Crystal & Space group & Case & Functional & Electronic density of states near the Fermi level (within about 0.4 eV) [states/eV per atom] \\
\hline
TiCu9In2 & C2/m & neutral missing indium atom, 36-atom host supercell & DFT-PBEsol & 0.534 \\
Co3Si & P6_3/mmc & - & SG4 & 1.353 \\